Calculated properties

[r2SCAN+rVV10] HfF4 in C2/m: calculated smallest direct gap = 6.14 eV